First-principles data

With DFT (PBEsol), we obtain for Ta$_3$B$_4$ (Immm, no. 71) (shear strain of +1.5% between the [100] and [001] directions) a density of states within about 0.2 eV of the Fermi level of 0.260 states/eV per atom, an energy relative to the unstrained cell of 1.532 meV/atom and a shear stress of 3.196 GPa.

With HSE06 hybrid DFT, we obtain for ScTiPbN (P-3m1) a computed band gap of 0.00 eV.